First-principles data

DFT-r2SCAN gives a Ga atom (bonded to 4 O at 1.85 to 1.92 Å) in InGaZnO4 in a low-density amorphous state at 5.53 g/cm³ (defect-free, quenched sample 2) (remark: such values missed their lab check; a learned potential made the glass) a nuclear quadrupole coupling constant C_Q of ⁷¹Ga of -14.2 MHz and an asymmetry parameter η of the electric field gradient tensor of 0.82.